First-principles data

compound, space group, system, functional, remark, result
MoCu₂Na₂O₆, C2, -, r²SCAN+rVV10, doubtful, hole effective mass mh* harmonically averaged over directions 5.073 m0
ScCu3In2O6, C2/m, "+1.5% uniaxial strain along [010], other dimensions held", PBEsol+U, doubtful, hole effective mass mh* harmonically averaged over directions 2.723 m0
HfSi₅N₈, I4̄, -, DFT (PBE), doubtful, hole effective mass mh* harmonically averaged over directions 2.101 m0
ordered Ba₀.₅Sr₀.₅TiO₃, P4/mmm, -, DFT (PBE), doubtful, hole effective mass mh* harmonically averaged over directions 1.167 m0
GaIn₅P₆, Pm, -, DFT (LDA), -, hole effective mass mh* harmonically averaged over directions 0.126 m0
AlIn₂Sb₃, Imm2, at the lattice parameters of Ga₂AlSb₃, DFT (PBEsol), -, hole effective mass mh* harmonically averaged over directions 0.126 m0
AlGaInAs₃, Cm, -, DFT (r2SCAN), -, hole effective mass mh* harmonically averaged over directions 0.154 m0; Voigt–Reuss–Hill shear modulus 39.41 GPa; polycrystalline Young's modulus (Hill) 99.10 GPa; Hill-averaged Poisson ratio 0.257; Vickers hardness HV from an empirical formula 5.951 GPa
ordered Sn₀.₅Si₀.₅O₂, R3̄m, -, DFT (PBEsol), doubtful, hole effective mass mh* harmonically averaged over directions 2.335 m0